Simulation summary

Q: What does r2SCAN+rVV10 give for a t-HfO2 (101) slab in vacuum (P42/nmc, 5 cation layers) (indexed on a 3.6 × 3.6 × 5.2 Å cell, with 1 NH3 taken up on each face per 45 Å² cell) (remark: not checked against measurements; it may have no barrier to the lower form; sensitive to the arrangement of H; only metastable)?
A: The unsigned vacuum potential jump ΔV_vac between opposite faces is 0.00 eV and the ionization energy shift with respect to the bare film (referenced to the bulk band edge, average of both faces) is -1.39 eV.

Task: estimate the PBEsol on r2SCAN+rVV10 geometries result for a t-ZrO2 (101) slab in vacuum (P42/nmc, 5 cation layers) (indexed on a 3.6 × 3.6 × 5.2 Å cell, with 1 H2O taken up on each face per 45 Å² cell) (remark: not checked against measurements; sensitive to the arrangement of H).
Answer: unsigned vacuum potential jump ΔV_vac between opposite faces 0.00 eV

Q: What does LDA on r2SCAN+rVV10 geometries give for a free-standing (-111) film of 8 cation layers cut from monoclinic (P21/c) Hf0.5Zr0.5O2 (Hf and Zr in alternate planes, with 4 H2O taken up on each face per 44 Å² cell) (remark: not checked against measurements; some molecules are loosely bound and turn easily; sensitive to the arrangement of H)?
A: The unsigned vacuum potential jump ΔV_vac between opposite faces is 0.05 eV.